Computed values

At the HISS level, La$_{2}$CuSi$_{2}$(010) (#12) (8.4 Å film) (remark: doubtful: it includes the strain energy of another functional's geometry) shows a surface energy of 1.30 J/m².
According to DFT-r2SCAN, MnPdTe$_{4}$(010) (#12) (4.0 Å film) (remark: doubtful) has a surface energy of 0.34 J/m².
According to r2SCAN+SOC, the (11-20) surface of MgSc2Au4In (R-3m) (9.4 Å film) (remark: doubtful: it includes the strain energy of another functional's geometry) has a surface energy of 1.11 J/m².
At the PET-OMat-S (machine-learned potential) level, LaNi$_{4}$In$_{6}$(001) (#121) (14.2 Å film) shows a surface energy of 1.05 J/m².
At the DFT-r2SCAN level, the (010) surface of Ga2S3 (Cm) (5.5 Å film) (remark: doubtful: it includes the strain energy of another functional's geometry) shows a surface energy of 0.51 J/m².
According to DFT-HSE06, IrGe(110) (#62) (9.0 Å film) (remark: doubtful: it includes the strain energy of another functional's geometry) has a surface energy of 1.99 J/m².
According to MACE-MPA-0 (machine-learned potential), Cu$_{4}$Al(10-10) (#164) (9.1 Å film) has a surface energy of 1.04 J/m².
At the DFT-r2SCAN level, AgAl$_{6}$(11-20) (#166) (7.2 Å film) shows a surface energy of 1.01 J/m².
According to DFT-HSE06, the (10-10) surface of ZrIrP (P-62m) (16.6 Å film) (remark: doubtful: it includes the strain energy of another functional's geometry) has a surface energy of 2.15 J/m².
According to SG4, V$_{2}$TaNb$_{2}$C$_{5}$(110) (#12) (11.6 Å film) (remark: doubtful: it includes the strain energy of another functional's geometry) has a surface energy of 3.36 J/m².
At the DFT-r2SCAN level, KLiCu$_{2}$Cl$_{4}$(001) (#23) (16.0 Å film) shows a surface energy of 0.13 J/m².
At the BEEF-vdW level, the (100) surface of ZrAu2 (I4/mmm) (7.1 Å film) (remark: doubtful: it includes the strain energy of another functional's geometry) shows a surface energy of 1.72 J/m².
According to DFT-PBEsol, Hf$_{2}$Mn$_{3}$Ge(10-10) (#194) (12.8 Å film) has a surface energy of 2.75 J/m².
At the DFT-r2SCAN level, Cu$_{2}$FeAlO$_{4}$(10-10) (#164) (7.3 Å film) shows a surface energy of 0.90 J/m².
According to DFT-r2SCAN, Pt$_{2}$NiCu$_{3}$(001) (#141) (16.5 Å film) has a surface energy of 1.92 J/m².
According to SevenNet-l3i5 (machine-learned potential), Sc$_{2}$NO(001) (#15) (11.1 Å film) has a surface energy of 0.81 J/m².